1. ZnAuLaAs2 [P3m1], (11-20) surface, 8.6 Å thick film: rev-vdW-DF2 ionization potential 4.10 eV
2. germanium monosulfide, neutral sulfur vacancy defect in a sheet, 32-atom host supercell: r²SCAN (remark: doubtful) ionization potential 6.00 eV
3. MgBa2B2S6 [C2/m], (100) surface, 9.9 Å thick film: MGGAC ionization potential 4.69 eV
4. TeSe2 [R-3m], two-dimensional structure, 2-layer: r²SCAN+D3(BJ) ionization potential 5.67 eV
5. In2S3 [Pbam], sheet, 2 layers: HISS ionization potential 7.23 eV
6. cesium hexafluorotitanate [Fm-3m], (110) surface, 12.7 Å thick film: r²SCAN+D3(BJ)-ATM+SOC ionization potential 8.68 eV
7. Cu2SiS2Se [Imm2], (010) surface, 22.0 Å thick film: HSE06 ionization potential 5.28 eV
8. MgHg4Se5 [I-4m2], (100) surface, 6.5 Å film: BEEF-vdW ionization potential 5.49 eV
9. LiNaTe [Pnma], (010) surface, 4.6 Å thick film: GAM ionization potential 4.06 eV
10. BiYSe [P4/nmm], (100) surface, 8.4 Å thick film: AM05 ionization potential 4.38 eV
11. CdCu2GeS3Se [Cm], (010) surface, 3.9 Å thick film: r²SCAN ionization potential 5.91 eV
12. Zn2CdPbSe4 [I-4], (100) surface, 15.3 Å thick film: PBEsol ionization potential 5.23 eV
13. RbLiCd3O4 [Cm], (010) surface, 3.7 Å film: r²SCAN ionization potential 3.65 eV
14. Tl2HSBr, (100) thin film, approximately 12 Å thick, indexed in the ordered unit cell, with K on the outermost Tl sites: PBEsol ionization potential 4.68 eV
15. ordered Cd0.5Hg0.5Se [Cm], (010) surface, 8.7 Å thick film: HISS ionization potential 6.30 eV
16. ordered Sc0.5Ga0.25Al0.25N [C2/m], (010) surface, 6.1 Å thick film: r²SCAN+SOC ionization potential 4.12 eV
17. Ge3SSeTe [Cm], (010) surface, 9.9 Å thick film: HSEsol ionization potential 5.04 eV
18. Fr4OCl2, (100) thin film, with a thickness of about 14 Å, orientation given in the ordered crystal's own axes: HISS+SOC ionization potential 3.12 eV
19. thallium astatide [Fm-3m], (001) surface, 3.5 Å thick film: HISS ionization potential 5.70 eV
20. Ba3SiI2 [Fddd], (010) surface, 10.4 Å film: HSE06 ionization potential 2.79 eV
21. V2O3 [C2/m], (001) surface, 12.9 Å film: HISS ionization potential 5.19 eV
22. Y6NiBr10 [P-1], (001) surface, 8.3 Å film: HISS ionization potential 4.30 eV
23. ordered In0.6Ga0.4P0.4As0.6 [Cm], (010) surface, 6.2 Å thick film: PBEsol ionization potential 5.06 eV
24. AgFrS [Cmcm], (100) surface, 10.7 Å thick film: HSE06 ionization potential 4.65 eV
25. NiEr2BaO5 [Immm], (100) surface, 3.7 Å thick film: r²SCAN ionization potential 4.06 eV
26. lithium magnesium nitride [F-43m], (110) surface, 7.0 Å thick film: HSE06 ionization potential 4.63 eV
27. Ta3AsP2 [P-6m2], (11-20) surface, 6.6 Å thick film: HISS ionization potential 4.58 eV
28. ordered CdSn0.5Si0.5P2 [I-4], (100) surface, 5.8 Å thick film: MS1 ionization potential 4.85 eV
29. TiNiLa2O6 [R-3], (11-20) surface, 11.1 Å thick film: r²SCAN (remark: not the ground state) ionization potential 5.33 eV
30. ZrTi2Sn2S10 [C2/m], sheet, 2 layers: r²SCAN+D3(BJ) ionization potential 6.73 eV
31. CdCu2SiS4 [I-42m], (100) surface, 10.8 Å thick film: HSE06 ionization potential 6.73 eV
32. HgKSe [C2/m], (001) surface, 14.5 Å thick film: r²SCAN ionization potential 3.44 eV